CdPd2Pt (P4/mmm)
functional: rev-vdW-DF2
C13: 154.8 GPa
C33: 189.6 GPa
C44: 77.80 GPa
isotropic Poisson ratio (VRH): 0.379
polycrystalline P-wave velocity: 4.080 km/s
shear sound speed (polycrystalline): 1.802 km/s

GaInPd2 (P4/mmm)
functional: HISS
C13: 124.8 GPa
C33: 182.5 GPa
C44: 59.07 GPa
isotropic Poisson ratio (VRH): 0.364
polycrystalline P-wave velocity: 4.411 km/s
shear sound speed (polycrystalline): 2.040 km/s

AlGa3In4P8 (P-4m2)
functional: DFT (PBEsol)
C13: 57.53 GPa
C33: 111.6 GPa
C44: 51.49 GPa
isotropic Poisson ratio (VRH): 0.276
Vickers hardness HV from an empirical formula: 6.002 GPa
polycrystalline P-wave velocity: 5.450 km/s

PbB2SnO6 (R-3)
functional: HSE06 hybrid DFT
C13: 84.31 GPa
C33: 122.1 GPa
C44: 39.14 GPa
isotropic Poisson ratio (VRH): 0.314
polycrystalline P-wave velocity: 5.552 km/s
shear sound speed (polycrystalline): 2.890 km/s

In2RbClBr2 (I4/mmm)
functional: HSE06 hybrid DFT
C13: 7.20 GPa
C33: 31.81 GPa
C44: 2.85 GPa
isotropic Poisson ratio (VRH): 0.337

Na2KCsS2 (P4mm)
functional: DFT (PBEsol)
C13: 19.09 GPa
C33: 34.26 GPa
C44: 8.00 GPa
isotropic Poisson ratio (VRH): 0.307
polycrystalline P-wave velocity: 3.667 km/s
shear sound speed (polycrystalline): 1.936 km/s

Zn4BeS5 (I-4m2)
functional: DFT (PBEsol)
C13: 66.25 GPa
C33: 117.2 GPa
C44: 52.09 GPa
isotropic Poisson ratio (VRH): 0.297
polycrystalline P-wave velocity: 5.825 km/s
shear sound speed (polycrystalline): 3.131 km/s

Sn3Mn4Mg4Ge (I4mm)
functional: DFT (PBEsol)
C13: 43.74 GPa
C33: 136.5 GPa
C44: 21.87 GPa
highest Γ-point phonon frequency of the simulation cell: 279.9 cm-1
maximum atom-resolved spin moment: 2.276 μ_B
isotropic Poisson ratio (VRH): 0.307

AgBa2P (R-3m)
functional: r2SCAN meta-GGA
C13: 16.14 GPa
C33: 30.65 GPa
C44: 15.22 GPa
isotropic Poisson ratio (VRH): 0.266
polycrystalline P-wave velocity: 3.018 km/s
shear sound speed (polycrystalline): 1.704 km/s

SnPbK2P2 (P3m1)
functional: DFT (PBEsol)
C13: 15.21 GPa
C33: 39.45 GPa
C44: 15.12 GPa
isotropic Poisson ratio (VRH): 0.243
polycrystalline P-wave velocity: 3.423 km/s
shear sound speed (polycrystalline): 1.995 km/s

LiPd2Pt (P4/mmm)
functional: DFT (PBEsol)
C13: 147.6 GPa
C33: 232.6 GPa
C44: 97.80 GPa
Drude plasma energy ħω_p averaged over directions: 5.833 eV
ħω_p,ab: 5.541 eV
c-axis Drude plasma frequency: 6.377 eV

ZnBeTe2 (P3m1)
functional: optPBE-vdW
C13: 22.13 GPa
C33: 108.3 GPa
C44: 23.30 GPa
isotropic Poisson ratio (VRH): 0.258
polycrystalline P-wave velocity: 4.042 km/s
shear sound speed (polycrystalline): 2.308 km/s

Rb2PBr5 (I4mm)
functional: HISS
C13: 7.30 GPa
C33: 17.15 GPa
C44: 6.55 GPa
isotropic Poisson ratio (VRH): 0.259
polycrystalline P-wave velocity: 2.286 km/s
shear sound speed (polycrystalline): 1.304 km/s

PbAl2S4 (I422)
functional: HISS
C13: 22.80 GPa
C33: 136.6 GPa
C44: 24.85 GPa
isotropic Poisson ratio (VRH): 0.267
polycrystalline P-wave velocity: 4.393 km/s
shear sound speed (polycrystalline): 2.477 km/s

LiRh2Ti (P4/mmm)
functional: DFT (PBEsol)
C13: 92.71 GPa
C33: 245.6 GPa
C44: 59.02 GPa
Drude plasma energy ħω_p averaged over directions: 5.528 eV
ħω_p,ab: 5.501 eV
c-axis Drude plasma frequency: 5.582 eV

B5N4Sb (I-4)
functional: r2SCAN meta-GGA
C13: 125.8 GPa
C33: 497.8 GPa
C44: 227.9 GPa
isotropic Poisson ratio (VRH): 0.170
Vickers hardness HV from an empirical formula: 28.34 GPa
polycrystalline P-wave velocity: 9.922 km/s

AuCsH2 (R-3m)
functional: DFT (PBEsol)
remark: doubtful: it relaxed to a cell whose proportions differ from the given one's by over 8%
C13: 6.73 GPa
C33: 7.08 GPa
C44: 0.78 GPa
isotropic Poisson ratio (VRH): 0.412
polycrystalline P-wave velocity: 1.420 km/s
shear sound speed (polycrystalline): 0.549 km/s

AlGa2PAs2 (P3m1)
functional: DFT (PBEsol)
C13: 36.85 GPa
C33: 150.6 GPa
C44: 39.08 GPa
isotropic Poisson ratio (VRH): 0.253
Vickers hardness HV from an empirical formula: 6.717 GPa
polycrystalline P-wave velocity: 5.540 km/s

CsLuO2 (P63/mmc)
functional: DFT (PBEsol)
C13: 36.68 GPa
C33: 170.3 GPa
C44: 26.60 GPa
isotropic Poisson ratio (VRH): 0.276
polycrystalline P-wave velocity: 4.389 km/s
shear sound speed (polycrystalline): 2.442 km/s

K2RbCsS2 (P4mm)
functional: DFT (PBEsol)
C13: 14.82 GPa
C33: 34.59 GPa
C44: 4.56 GPa
isotropic Poisson ratio (VRH): 0.333
polycrystalline P-wave velocity: 3.041 km/s
shear sound speed (polycrystalline): 1.521 km/s

NiVCaAs2 (I-4m2)
functional: r2SCAN meta-GGA
C13: 52.41 GPa
C33: 73.62 GPa
C44: 12.53 GPa
maximum atom-resolved spin moment: 1.522 μ_B
isotropic Poisson ratio (VRH): 0.346
polycrystalline P-wave velocity: 4.364 km/s

ZnAg2Cl4 (I-42m)
functional: DFT (PBEsol)
C13: 12.79 GPa
C33: 17.29 GPa
C44: 5.88 GPa
isotropic Poisson ratio (VRH): 0.383
polycrystalline P-wave velocity: 2.126 km/s
shear sound speed (polycrystalline): 0.927 km/s

NiFeV4 (P4/mmm)
functional: DFT (PBEsol)
C13: 164.7 GPa
C33: 304.1 GPa
C44: 73.88 GPa
maximum atom-resolved spin moment: 0.671 μ_B
isotropic Poisson ratio (VRH): 0.388
polycrystalline P-wave velocity: 6.221 km/s

GaNi2Cd (P4/mmm)
functional: HSE06 hybrid DFT
C13: 117.4 GPa
C33: 167.8 GPa
C44: 77.06 GPa
isotropic Poisson ratio (VRH): 0.350
polycrystalline P-wave velocity: 4.600 km/s
shear sound speed (polycrystalline): 2.210 km/s